According to PBEsol, Ag3Mg3Pd2 [No. 189] has a single-crystal elastic constant C33 of 124.3 GPa, a single-crystal elastic constant C44 of 33.71 GPa, a Voigt-Reuss-Hill Poisson ratio ν_VRH of 0.338, an aggregate compressional wave velocity VP of 4.249 km s⁻¹, a polycrystalline shear wave velocity of 2.104 km s⁻¹ and an elastic Debye temperature θD of 274.8 K.